formula, case, method, remark, result
regular carbon-carbon bond close to the polar-face 4H-SiC/SiO2 interface in model 4, "1.1 Å into the 4H-SiC from interface 1, the Si face, (0001), of 4H-SiC against SiO2, total charge +1, reaction: among the atoms of C-H-C, a step that breaks C-H and forms C-C and O-H", HSE06 + transition-state theory with a kT/h prefactor, one path at one site in one model; a more direct path may be much lower; not checked against measurements, log10 of the ZPE-corrected forward rate constant in s⁻¹ at 125 °C -3.8; log10 of the ZPE-corrected forward rate constant in s⁻¹ at 400 °C 3.2
near-interface Si dangling bond with three Si back-bonds at HfSiO4/Si(001), "0.5 Å into the Si from interface 2, the lower (001) face of Si against HfSiO4, total charge +1, reaction: Si-H + H in a bond of the channel → bare Si + H2", HISS + transition-state theory with a kT/h prefactor, one path at one site in one model; the H2 is bound to the site; the same calculation in HSE06 missed its lab check, log10 of the ZPE-corrected forward rate constant in s⁻¹ at 125 °C 2.7; log10 of the ZPE-corrected forward rate constant in s⁻¹ at 400 °C 7.1; log10(k_rev/s⁻¹) with zero-point energy correction at 125 °C 5.6; log10(k_rev/s⁻¹) with zero-point energy correction at 400 °C 8.8
trivalent silicon center bonded to one Si and two O atoms near the interface in SiO2-covered Si0.75Ge0.25(110) strained to match Si, "1.4 Å into the amorphous SiO2 from interface 1, total charge 0, reaction: Si-H + H2O → Si-OH + H2", HSE06 + transition-state theory with a kT/h prefactor, one path at one site in one model; not checked against measurements, log10 of the ZPE-corrected forward rate constant in s⁻¹ at 125 °C -6.9; log10 of the ZPE-corrected forward rate constant in s⁻¹ at 400 °C 1.4
a Si dangling bond (backed by two O and one Si) near the interface of SiO2 on Si(111), "1.4 Å into the amorphous SiO2 from interface 1, total charge +1, reaction: Si-H + H on an anion → bare Si + H2", HISS + transition-state theory with a kT/h prefactor, one path at one site in one model; the reactants have a lower arrangement; the same calculation in HSE06 missed its lab check, log10 of the ZPE-corrected forward rate constant in s⁻¹ at 125 °C 3.9; log10 of the ZPE-corrected forward rate constant in s⁻¹ at 400 °C 7.8
an N vacancy near the interface of Si3N4 on Si(001), "0.1 Å into the Si from interface 1, total charge +1, reaction: among the atoms of the N vacancy + H2, a step that breaks H-H and forms Si-H and Si-H", r2SCAN + transition-state theory with a kT/h prefactor, one path at one site in one model; a more direct path may be much lower; not checked against measurements, log10 of the ZPE-corrected forward rate constant in s⁻¹ at 125 °C 8.3; log10 of the ZPE-corrected forward rate constant in s⁻¹ at 400 °C 10.4; log10(k_rev/s⁻¹) with zero-point energy correction at 125 °C -14.9; log10(k_rev/s⁻¹) with zero-point energy correction at 400 °C -3.3
"V_O near the a-SiO2/a-InGaZnO4 interface, model 2", "1.8 Å into the amorphous SiO2 from interface 2, total charge 0, reaction: the O vacancy + H2 → 2 H on its cations", HISS + transition-state theory with a kT/h prefactor, one path at one site in one model; may include a change elsewhere in the stack; not checked against measurements, log10 of the ZPE-corrected forward rate constant in s⁻¹ at 125 °C -10.6; log10 of the ZPE-corrected forward rate constant in s⁻¹ at 400 °C -0.7; log10(k_rev/s⁻¹) with zero-point energy correction at 125 °C -14.8; log10(k_rev/s⁻¹) with zero-point energy correction at 400 °C -3.3
regular O atom near the interface of amorphous Al2O3 on β-Ga2O3(-201), "2.6 Å into the amorphous Al2O3 from interface 2, total charge +1, reaction: O-H → H on another O, sought towards the channel's middle", r2SCAN + transition-state theory with a kT/h prefactor, one path at one site in one model; not checked against measurements, log10 of the ZPE-corrected forward rate constant in s⁻¹ at 125 °C 10.5; log10 of the ZPE-corrected forward rate constant in s⁻¹ at 400 °C 11.7
threefold-coordinated Si atom bonded to two Ge and one Si close to the interface between a HfO2/SiO2 bilayer and Si0.75Ge0.25(001) epitaxially strained to Si, "0.6 Å into the Si0.75Ge0.25 from interface 4, the lower (001) face of Si0.75Ge0.25 against SiO2, total charge 0, reaction: Si-H → bare Si + H in a nearby bond", RPBE + transition-state theory with a kT/h prefactor, one path at one site in one model; the same calculation in HSE06 missed its lab check, log10 of the ZPE-corrected forward rate constant in s⁻¹ at 125 °C -15.2; log10 of the ZPE-corrected forward rate constant in s⁻¹ at 400 °C -3.5; log10(k_rev/s⁻¹) with zero-point energy correction at 125 °C 4.3; log10(k_rev/s⁻¹) with zero-point energy correction at 400 °C 8.0